Computed values

Formula, Space group, System, Method, Remark, ΔE_sub [eV]
La2SnS5, Pbam, "Ga substituting for Sn, 1 in 4", PET-OMAD-S (machine-learned potential), doubtful: it relaxed to a cell whose proportions differ from the given one's by over 8%, 0.19